According to DD-PBE0, ordered MgS0.5Se0.5 (space group P-4m2) (+2.4% uniaxial strain along [001], other dimensions held) has a calculated smallest direct gap of 4.233 eV.

According to HISS, Ba2SeH2 (space group I4/mmm) (-1% biaxial strain in the (100) plane) has a calculated smallest direct gap of 3.267 eV, an energy relative to the unstrained cell of 1.352 meV/atom and a mean in-plane stress, positive in tension of -0.911 GPa.